Crystal  Symmetry  System  Method  Theoretical E_g [eV]  experimental value
ordered Al2Te1.5S1.5  Cm  -  hybrid DFT (HSE06)  3.1  -
KPbBiF6  P-6  -  r2SCANh  5.8  -
CsCaSb  P4/nmm  -  r2SCAN+rVV10  2.0  -
Li4IrRe3O8F16  Pmm2  -  hybrid DFT (HSE06)  2.5  -
NaSi  C2/c  -  hybrid DFT (HSE06)  1.7  -
AuAcO2  R-3m  -  hybrid DFT (HSE06)  3.5  -
defect chalcopyrite ZnGa2Te4  I-4  -  DFT (r2SCAN)  1.5  band gap 1.35 eV (defect chalcopyrite, 298 K, structure uncertain)
MgAl2Se4  I-4  -  hybrid DFT (HSE06)  3.8  -
Be3HCO3(OH)  Pm  -  DD-r2SCANH  8.5  -
NaLaSiSe4  I-4  -  hybrid DFT (HSE06)  2.1  -
wurtzite LaN  P63mc  -  hybrid DFT (HSE06)  2.2  -
LiLu2Os  Fm-3m  ISPIN = 1  r2SCAN+rVV10  0.0  -